DFT results

## rhombohedral LaAlO3 (space group R-3c), +2% uniaxial strain along [11-20]
DD-PBE0 results
calculated lowest direct band-gap energy E_dir: 5.473 eV
measured: unstrained LaAlO3 (perovskite, R-3c): band gap 5.6 eV